Formula & Space group & Theory & Remark & Result \\
\hline
TaPt₆Ga & #123 & r2SCAN & metallic, and in good metals electrons carry most of the heat & bulk over shear modulus 2.72; longitudinal sound speed 4.42 km/s; transverse sound speed 2.20 km/s; mean sound speed 2.47 km/s; Debye temperature 296 K; minimum lattice thermal conductivity 0.80 W/(m K) \\
YVSn & #129 & r2SCAN & - & calculated band gap 0.00 eV \\
NaInWF₆ & #163 & HSE06 & - & sizes of the largest moments within atomic spheres (W) 0.95 μB \\
Sc3Ag2 & I4/mmm & r2SCAN & - & reflectance (450 nm) 40 %; reflectance (550 nm) 48 %; reflectance (633 nm) 50 %; reflectance (650 nm) 49 % \\